Computed values

With LDA, we obtain for neutral Pt substituting for Cm in CmPt₂ (Fd3̄m, cubic) (24-atom cell, Cm-rich) a defect formation energy of 3.55 eV. With TM, we obtain for a neutral missing S atom in Y₂TeS (P6₃/mmc, hexagonal) (32-atom cell, from the pure elements) (remark: doubtful: it includes the strain energy of another functional's geometry) a defect formation energy of 5.03 eV. With HSE06, we obtain for AgSn₂Bi (Cmcm, orthorhombic) a theoretical band gap of 0.00 eV. Calculations on O substituting for F in BaRhF₆ (R3̄m, rhombohedral) (5.56% O) with r2SCAN yield a lattice constant a of 7.486 Å, a lattice constant c of 7.221 Å, a mean distance from the doped site to its nearest neighbour of 1.736 Å and a change in volume per atom of 0.652 %. Calculations on NaLiTeF₆ (P312, trigonal) with SevenNet-l3i5 (machine-learned potential) yield a volume of 14.1 Å³/atom. Calculations on neutral S on the Sn site in Sn₃PtS₈ (R3̄m, rhombohedral) (24-atom cell) with r²SCAN+D3(BJ) yield a mean outward shift of the defect site's first shell of neighbours of -0.083 Å and a largest shift of a host atom of 0.103 Å. Calculations on a neutral missing Fe atom (site 1 of 5) in Fe₇NiB₄ (Amm2, orthorhombic) (36-atom cell) with PBEsol yield a density of states within about 0.4 eV of the Fermi level of 0.809 states/eV per atom, a spin polarisation near the Fermi level of -9.72 %, a net spin moment of the cell of 33.41 μB and a largest spin moment on one atom of 2.060 μB. Calculations on vanadium substituting for Ti in ZrTiCu (P4/nmm, tetragonal) (1 in 8) with HSE06 yield a density of states within about 0.4 eV of the Fermi level of 0.582 states/eV per atom. With HSE06, we obtain for Zn₂Ge₃O₈(100) surface (C2/m, monoclinic) (9.6 Å film) a theoretical band gap of 4.55 eV. Calculations on NiSbTe (P2₁3, cubic) with MS-PBEl (remark: doubtful: it includes the strain energy of another functional's geometry) yield an energy of formation of -0.25 eV/atom. With HSE06, we obtain for Ta₂CN (P3̄m1, trigonal) a density of states within about 0.4 eV of the Fermi level of 0.334 states/eV per atom. With HSE06+D3, we obtain for a nanosheet of MgGeO₃ (P2₁/m, monoclinic) (2 layers) a cleavage energy of 0.37 J/m2. Calculations on the (100) surface of Rb2AgAuH6 (I4/mmm) (8.7 Å film) with HISS yield a theoretical smallest direct gap of 4.078 eV. With optPBE-vdW, we obtain for Ni₈CuAu₂ (C2/m, monoclinic) a density of states within about 0.4 eV of the Fermi level of 1.432 states/eV per atom, a spin polarisation near the Fermi level of -51.17 % and a largest spin moment on one atom of 0.608 μB. Calculations on neutral Au on the Pd site (site 1 of 3) in Pd₅AuAg₂ (Pbam, orthorhombic) (32-atom cell) with HSE06 yield a density of states within about 0.4 eV of the Fermi level of 0.567 states/eV per atom. Calculations on SiGe (P21/m) with AM05 yield a theoretical widest gap near the Fermi level of 0.463 eV and a theoretical gap between filled and empty levels of 0.463 eV. As measured, Si0.5Ge0.5 (alloy, amorphous) has an optical gap of 1.43 eV (film, hydrogenated a-Si,Ge:H, about 50 at.% Ge, magnetron sputtered, Tauc plot). With HSE06, we obtain for Ba₂Au₅Ga(100) surface (I4mm, tetragonal) (16.3 Å film) (remark: doubtful: it includes the strain energy of another functional's geometry) a surface energy of 0.58 J/m2. With MACE-MPA-0 (machine-learned potential), we obtain for a neutral missing Al atom in LiAlSe₂ (Pna2₁, orthorhombic) (32-atom cell, from the pure elements) a defect formation energy of 4.54 eV. Calculations on In substituting for Mg in MgPtCu₄ (F4̄3m, cubic) (1 in 4) with r²SCAN+SOC (remark: doubtful) yield a substitution energy of 0.61 eV. With r2SCAN, we obtain for O substituting for N in Y₂SnN (P6₃/mmc, hexagonal) (1 in 8) a lattice constant a of 3.544 Å, a lattice constant c of 15.24 Å, a mean distance from the doped site to its 6 nearest neighbours of 2.452 Å and a change in volume per atom of -0.335 %. Calculations on neutral interstitial C in TiVW₄N₆ (Pm, monoclinic) (24-atom cell) with LDA yield a density of states within about 0.4 eV of the Fermi level of 0.384 states/eV per atom. Calculations on Sc₂TaBC (C2, monoclinic) with HSEsol yield a volume of 15.1 Å³/atom. Calculations on a neutral Mg-on-Zn antisite in Mg2Rh2Zn (P4/mbm) (40-atom cell) with r2SCAN yield a density of states within about 0.4 eV of the Fermi level of 0.501 states/eV per atom. Calculations on Br substituting for Se (next to 4 Cd) in MgCd₄Se₅ (I4̄, tetragonal) (1 in 15) with r2SCAN yield a lattice constant a of 9.703 Å, a lattice constant c of 6.139 Å, a mean distance from the doped site to its 4 nearest neighbours of 2.900 Å and a change in volume per atom of 2.131 %. With SOGGA, we obtain for La₃Rh₂C₂N₃ (I4/mmm, tetragonal) a density of states within about 0.4 eV of the Fermi level of 0.297 states/eV per atom. Calculations on a neutral B interstitial in LaScNi10 (Pmmm) (24-atom cell) with PBEsol yield a density of states within about 0.4 eV of the Fermi level of 1.145 states/eV per atom, a spin polarisation near the Fermi level of -16.28 %, a net spin moment of the cell of 3.213 μB and a largest spin moment on one atom of 0.303 μB. Calculations on SrMgZn₂Si₂(112̄0) surface (P3̄m1, trigonal) (4.2 Å film) with r2SCAN yield a theoretical smallest direct gap of 0.201 eV. Calculations on AlGa₃Se₆ (Cm, monoclinic) with HSE06 yield an energy of formation of -0.78 eV/atom. With vdW-DF-cx, we obtain for Bi₃SbTe₂(010) surface (C2/c, monoclinic) (13.9 Å film) (remark: doubtful: it includes the strain energy of another functional's geometry) a surface energy of 0.47 J/m2. With PBEsol, we obtain for RbZnP (P63/mmc) a theoretical smallest direct gap of 0.714 eV. With optB88-vdW, we obtain for TaWReS₆ (Cm, monoclinic) a hole mass (harmonic mean over directions) of 0.770 m_e. Calculations on a (100) slab of NbPt₆Ni₂ (about 11 Å thick (on the ordered crystal's own axes)) with optB88-vdW yield a work function of 5.02 eV.